Formula  Space group  Method  Remark  Result
Sr-Ag-In compound SrAg$_4$In  F$\bar{4}$3m  r2SCAN  metallic, and in good metals electrons carry most of the heat  Wiedemann–Franz estimate of κ$_e$ at T = 300 K 34 W m-1 K-1; K/μ 2.85; v$_l$ 3.50 km s⁻¹; transverse wave speed c$_T$ 1.71 km s⁻¹; average acoustic velocity 1.92 km s⁻¹; Debye characteristic temperature 206 K; theoretical minimum κ$_L$ 0.50 W m-1 K-1
Ti-Ta-Al compound Ti$_4$TaAl$_5$  P4/mmm  r2SCAN  metallic, and in good metals electrons carry most of the heat  Wiedemann–Franz estimate of κ$_e$ at T = 300 K 38 W m-1 K-1; K/μ 1.61; v$_l$ 6.75 km s⁻¹; transverse wave speed c$_T$ 3.94 km s⁻¹; average acoustic velocity 4.37 km s⁻¹; Debye characteristic temperature 514 K; theoretical minimum κ$_L$ 1.3 W m-1 K-1
La-Mg-Zn compound LaMg$_8$Zn$_4$  I4/mmm  r2SCAN  metallic, and in good metals electrons carry most of the heat  Wiedemann–Franz estimate of κ$_e$ at T = 300 K 51 W m-1 K-1; K/μ 1.29; v$_l$ 5.29 km s⁻¹; transverse wave speed c$_T$ 3.27 km s⁻¹; average acoustic velocity 3.61 km s⁻¹; Debye characteristic temperature 393 K; theoretical minimum κ$_L$ 0.88 W m-1 K-1
trinickel silicide  Pm$\bar{3}$m  r2SCAN  metallic, and in good metals electrons carry most of the heat  Wiedemann–Franz estimate of κ$_e$ at T = 300 K 20 W m-1 K-1; K/μ 2.06; v$_l$ 6.98 km s⁻¹; transverse wave speed c$_T$ 3.79 km s⁻¹; average acoustic velocity 4.23 km s⁻¹; Debye characteristic temperature 577 K; theoretical minimum κ$_L$ 1.7 W m-1 K-1
hafnium zirconium tin carbide (HfZrSnC)  P6$_3$mc  r2SCAN  metallic, and in good metals electrons carry most of the heat  Wiedemann–Franz estimate of κ$_e$ at T = 300 K 43 W m-1 K-1; K/μ 1.58; v$_l$ 5.28 km s⁻¹; transverse wave speed c$_T$ 3.09 km s⁻¹; average acoustic velocity 3.43 km s⁻¹; Debye characteristic temperature 392 K; theoretical minimum κ$_L$ 0.94 W m-1 K-1
Pd-Ga-Al compound Pd$_2$Ga$_2$Al  P$\bar{3}$m1  r2SCAN  metallic, and in good metals electrons carry most of the heat  Wiedemann–Franz estimate of κ$_e$ at T = 300 K 80 W m-1 K-1; K/μ 2.55; v$_l$ 5.07 km s⁻¹; transverse wave speed c$_T$ 2.57 km s⁻¹; average acoustic velocity 2.88 km s⁻¹; Debye characteristic temperature 341 K; theoretical minimum κ$_L$ 0.89 W m-1 K-1
Zr$_2$PS$_2$  R$\bar{3}$m  r2SCAN+rVV10  metallic, and in good metals electrons carry most of the heat  electronic part of the thermal conductivity (WF law, r2SCAN, 300 K) 7.1 W m-1 K-1; K/μ 1.65; v$_l$ 4.63 km s⁻¹; transverse wave speed c$_T$ 2.68 km s⁻¹; average acoustic velocity 2.97 km s⁻¹; Debye characteristic temperature 321 K; theoretical minimum κ$_L$ 0.73 W m-1 K-1
zirconium titanium nitride (Zr$_5$TiN$_6$)  C2/m  r2SCAN  metallic, and in good metals electrons carry most of the heat  Wiedemann–Franz estimate of κ$_e$ at T = 300 K 37 W m-1 K-1; K/μ 1.68; v$_l$ 8.22 km s⁻¹; transverse wave speed c$_T$ 4.73 km s⁻¹; average acoustic velocity 5.25 km s⁻¹; Debye characteristic temperature 689 K; theoretical minimum κ$_L$ 1.9 W m-1 K-1
lanthanum rhodium aluminum germanide (La$_3$RhAl$_3$Ge$_2$)  P$\bar{6}$2m  r2SCAN  metallic, and in good metals electrons carry most of the heat  Wiedemann–Franz estimate of κ$_e$ at T = 300 K 11 W m-1 K-1; K/μ 1.76; v$_l$ 4.79 km s⁻¹; transverse wave speed c$_T$ 2.72 km s⁻¹; average acoustic velocity 3.03 km s⁻¹; Debye characteristic temperature 319 K; theoretical minimum κ$_L$ 0.71 W m-1 K-1
Ho-Au-Al compound HoAuAl  Pnma  r2SCAN  metallic, and in good metals electrons carry most of the heat  Wiedemann–Franz estimate of κ$_e$ at T = 300 K 18 W m-1 K-1; K/μ 2.08; v$_l$ 4.05 km s⁻¹; transverse wave speed c$_T$ 2.19 km s⁻¹; average acoustic velocity 2.45 km s⁻¹; Debye characteristic temperature 267 K; theoretical minimum κ$_L$ 0.63 W m-1 K-1
palladium boride (Pd$_2$B)  Pnnm  r2SCAN  metallic, and in good metals electrons carry most of the heat  Wiedemann–Franz estimate of κ$_e$ at T = 300 K 65 W m-1 K-1; K/μ 3.76; v$_l$ 5.09 km s⁻¹; transverse wave speed c$_T$ 2.25 km s⁻¹; average acoustic velocity 2.54 km s⁻¹; Debye characteristic temperature 325 K; theoretical minimum κ$_L$ 0.98 W m-1 K-1
Sc-Zn-Al compound ScZnAl$_2$  P4/mmm  r2SCAN  metallic, and in good metals electrons carry most of the heat  Wiedemann–Franz estimate of κ$_e$ at T = 300 K 97 W m-1 K-1; K/μ 1.19; v$_l$ 6.88 km s⁻¹; transverse wave speed c$_T$ 4.33 km s⁻¹; average acoustic velocity 4.76 km s⁻¹; Debye characteristic temperature 554 K; theoretical minimum κ$_L$ 1.3 W m-1 K-1
YScAg2  P4/mmm  r2SCAN  metallic, and in good metals electrons carry most of the heat  Wiedemann–Franz estimate of κ$_e$ at T = 300 K 33 W m-1 K-1; K/μ 2.63; v$_l$ 4.25 km s⁻¹; transverse wave speed c$_T$ 2.13 km s⁻¹; average acoustic velocity 2.39 km s⁻¹; Debye characteristic temperature 255 K; theoretical minimum κ$_L$ 0.61 W m-1 K-1
Ca-Ni-Ga compound CaNi$_2$Ga  P6$_3$/mmc  r2SCAN  metallic, and in good metals electrons carry most of the heat  Wiedemann–Franz estimate of κ$_e$ at T = 300 K 54 W m-1 K-1; K/μ 2.27; v$_l$ 4.69 km s⁻¹; transverse wave speed c$_T$ 2.47 km s⁻¹; average acoustic velocity 2.77 km s⁻¹; Debye characteristic temperature 316 K; theoretical minimum κ$_L$ 0.79 W m-1 K-1
titanium palladium antimonide (Ti$_6$PdSb$_2$)  P$\bar{6}$2m  r2SCAN  metallic, and in good metals electrons carry most of the heat  Wiedemann–Franz estimate of κ$_e$ at T = 300 K 11 W m-1 K-1; K/μ 2.04; v$_l$ 5.74 km s⁻¹; transverse wave speed c$_T$ 3.13 km s⁻¹; average acoustic velocity 3.49 km s⁻¹; Debye characteristic temperature 396 K; theoretical minimum κ$_L$ 0.97 W m-1 K-1
cobalt aluminum silicide (CoAl$_6$Si$_2$)  P$\bar{6}$2m  r2SCAN  metallic, and in good metals electrons carry most of the heat  Wiedemann–Franz estimate of κ$_e$ at T = 300 K 61 W m-1 K-1; K/μ 1.53; v$_l$ 7.59 km s⁻¹; transverse wave speed c$_T$ 4.49 km s⁻¹; average acoustic velocity 4.97 km s⁻¹; Debye characteristic temperature 599 K; theoretical minimum κ$_L$ 1.5 W m-1 K-1
Ba-Au compound Ba$_2$Au$_3$  R$\bar{3}$m  r2SCAN  metallic, and in good metals electrons carry most of the heat  Wiedemann–Franz estimate of κ$_e$ at T = 300 K 22 W m-1 K-1; K/μ 2.55; v$_l$ 2.57 km s⁻¹; transverse wave speed c$_T$ 1.30 km s⁻¹; average acoustic velocity 1.46 km s⁻¹; Debye characteristic temperature 137 K; theoretical minimum κ$_L$ 0.28 W m-1 K-1
hafnium nickel silicide (HfNi$_2$Si$_2$)  I4/mmm  r2SCAN  metallic, and in good metals electrons carry most of the heat  Wiedemann–Franz estimate of κ$_e$ at T = 300 K 61 W m-1 K-1; K/μ 2.21; v$_l$ 5.90 km s⁻¹; transverse wave speed c$_T$ 3.13 km s⁻¹; average acoustic velocity 3.50 km s⁻¹; Debye characteristic temperature 440 K; theoretical minimum κ$_L$ 1.2 W m-1 K-1
Y$_4$CO$_2$N  I4/mmm  r2SCAN  metallic, and in good metals electrons carry most of the heat  Wiedemann–Franz estimate of κ$_e$ at T = 300 K 34 W m-1 K-1; K/μ 1.35; v$_l$ 7.30 km s⁻¹; transverse wave speed c$_T$ 4.46 km s⁻¹; average acoustic velocity 4.92 km s⁻¹; Debye characteristic temperature 599 K; theoretical minimum κ$_L$ 1.5 W m-1 K-1
Co-Ni compound Co$_4$Ni  I4/m  r2SCAN  metallic, and in good metals electrons carry most of the heat  κ$_e$ at 300 K (Wiedemann–Franz, PBEsol) 330 W m-1 K-1; K/μ 2.52; v$_l$ 5.99 km s⁻¹; transverse wave speed c$_T$ 3.05 km s⁻¹; average acoustic velocity 3.42 km s⁻¹; Debye characteristic temperature 462 K; theoretical minimum κ$_L$ 1.4 W m-1 K-1
W-Ni compound WNi$_4$  I4/m  r2SCAN  metallic, and in good metals electrons carry most of the heat  Wiedemann–Franz estimate of κ$_e$ at T = 300 K 28 W m-1 K-1; K/μ 2.49; v$_l$ 5.74 km s⁻¹; transverse wave speed c$_T$ 2.94 km s⁻¹; average acoustic velocity 3.29 km s⁻¹; Debye characteristic temperature 436 K; theoretical minimum κ$_L$ 1.3 W m-1 K-1
CuAgAuZn  F-43m  r2SCAN  metallic, and in good metals electrons carry most of the heat  Wiedemann–Franz estimate of κ$_e$ at T = 300 K 130 W m-1 K-1; K/μ 5.42; v$_l$ 3.72 km s⁻¹; transverse wave speed c$_T$ 1.43 km s⁻¹; average acoustic velocity 1.62 km s⁻¹; Debye characteristic temperature 196 K; theoretical minimum κ$_L$ 0.60 W m-1 K-1
zirconium arsenide (Zr$_7$As$_4$)  C2/m  r2SCAN  metallic, and in good metals electrons carry most of the heat  κ$_e$ at 300 K (Wiedemann–Franz, PBEsol) 6.3 W m-1 K-1; K/μ 2.18; v$_l$ 5.50 km s⁻¹; transverse wave speed c$_T$ 2.93 km s⁻¹; average acoustic velocity 3.28 km s⁻¹; Debye characteristic temperature 360 K; theoretical minimum κ$_L$ 0.86 W m-1 K-1
yttrium copper germanide (Y$_3$Cu$_2$Ge$_4$)  C2/m  r2SCAN  metallic, and in good metals electrons carry most of the heat  Wiedemann–Franz estimate of κ$_e$ at T = 300 K 16 W m-1 K-1; K/μ 1.58; v$_l$ 5.20 km s⁻¹; transverse wave speed c$_T$ 3.05 km s⁻¹; average acoustic velocity 3.38 km s⁻¹; Debye characteristic temperature 373 K; theoretical minimum κ$_L$ 0.86 W m-1 K-1
lanthanum tantalum silicide (LaTaSi$_3$)  P6$_3$/mmc  r2SCAN  metallic, and in good metals electrons carry most of the heat  Wiedemann–Franz estimate of κ$_e$ at T = 300 K 15 W m-1 K-1; K/μ 1.52; v$_l$ 5.84 km s⁻¹; transverse wave speed c$_T$ 3.46 km s⁻¹; average acoustic velocity 3.83 km s⁻¹; Debye characteristic temperature 425 K; theoretical minimum κ$_L$ 0.98 W m-1 K-1
Zr$_3$CN$_2$  Immm  r2SCAN  metallic, and in good metals electrons carry most of the heat  Wiedemann–Franz estimate of κ$_e$ at T = 300 K 52 W m-1 K-1; K/μ 1.45; v$_l$ 8.30 km s⁻¹; transverse wave speed c$_T$ 4.98 km s⁻¹; average acoustic velocity 5.51 km s⁻¹; Debye characteristic temperature 708 K; theoretical minimum κ$_L$ 1.9 W m-1 K-1
ErMgSn  I4/mmm  r2SCAN  metallic, and in good metals electrons carry most of the heat  Wiedemann–Franz estimate of κ$_e$ at T = 300 K 30 W m-1 K-1; K/μ 1.49; v$_l$ 4.18 km s⁻¹; transverse wave speed c$_T$ 2.49 km s⁻¹; average acoustic velocity 2.76 km s⁻¹; Debye characteristic temperature 281 K; theoretical minimum κ$_L$ 0.60 W m-1 K-1
hafnium zirconium nitride (HfZr$_2$N)  Cmc2$_1$  r2SCAN  metallic, and in good metals electrons carry most of the heat  Wiedemann–Franz estimate of κ$_e$ at T = 300 K 12 W m-1 K-1; K/μ 1.78; v$_l$ 5.30 km s⁻¹; transverse wave speed c$_T$ 3.00 km s⁻¹; average acoustic velocity 3.34 km s⁻¹; Debye characteristic temperature 380 K; theoretical minimum κ$_L$ 0.92 W m-1 K-1
alpha-ThSi2-type lanthanum digermanide  I4$_1$/amd  r2SCAN  metallic, and in good metals electrons carry most of the heat  κ$_e$ at 300 K (Wiedemann–Franz, PBEsol) 20 W m-1 K-1; K/μ 4.10; v$_l$ 3.76 km s⁻¹; transverse wave speed c$_T$ 1.61 km s⁻¹; average acoustic velocity 1.82 km s⁻¹; Debye characteristic temperature 188 K; theoretical minimum κ$_L$ 0.47 W m-1 K-1
antiperovskite PtMn$_3$N  Pm$\bar{3}$m  r2SCAN  metallic, and in good metals electrons carry most of the heat  κ$_e$ at 300 K (Wiedemann–Franz, PBEsol) 6.1 W m-1 K-1; K/μ 1.61; v$_l$ 5.11 km s⁻¹; transverse wave speed c$_T$ 2.97 km s⁻¹; average acoustic velocity 3.30 km s⁻¹; Debye characteristic temperature 421 K; theoretical minimum κ$_L$ 1.1 W m-1 K-1
Cu-Al compound Cu$_7$Al  Fm$\bar{3}$m  r2SCAN  metallic, and in good metals electrons carry most of the heat  Wiedemann–Franz estimate of κ$_e$ at T = 300 K 210 W m-1 K-1; K/μ 2.79; v$_l$ 5.27 km s⁻¹; transverse wave speed c$_T$ 2.59 km s⁻¹; average acoustic velocity 2.91 km s⁻¹; Debye characteristic temperature 381 K; theoretical minimum κ$_L$ 1.1 W m-1 K-1
Cu-In compound CuIn  P6/mmm  r2SCAN  metallic, and in good metals electrons carry most of the heat  Wiedemann–Franz estimate of κ$_e$ at T = 300 K 85 W m-1 K-1; K/μ 2.38; v$_l$ 4.14 km s⁻¹; transverse wave speed c$_T$ 2.15 km s⁻¹; average acoustic velocity 2.40 km s⁻¹; Debye characteristic temperature 271 K; theoretical minimum κ$_L$ 0.67 W m-1 K-1